AlMgH5 in No. 20 by r2SCAN shifted to the HSE06 gap => static refractive index n(0) 1.95, ε∞ 3.79, n at 589 nm 2.00, birefringence Δn at long wavelengths 0.054, birefringence value (Δn) at λ = 589 nm 0.061, constringence 25
AcNa3S3 in No. 148 by r2SCAN+rVV10 shifted to the HSE06 gap => static refractive index n(0) 1.98, ε∞ 3.93, n at 589 nm 2.06, birefringence Δn at long wavelengths 0.009, birefringence value (Δn) at λ = 589 nm 0.009, constringence 18